DFT results

formula; space group; theory; remark; formation energy [eV/atom]
ScRhCuMg; F-43m; hybrid DFT (HSE06); -; -0.58
BaCa2Zn3O3S3; R3; DFT-PBEsol; -; -1.88
Ni3GaSi2; P6/mmm; RPA@r2SCAN; -; -0.39
ordered Mg0.8Zn0.2O; Immm; DFT-PBEsol; -; -2.54
Ba2Mg2As2O; I4/mmm; SOGGA; -; -1.44
BiNbO4; C2/c; vdW-DF-cx; doubtful: it includes the strain energy of another functional's geometry; -2.19
Au2Ag3; C2/m; MACE-MPA-0 (machine-learned potential); -; -0.05
K2InBiBr6; R3; DFT (LDA); -; -1.42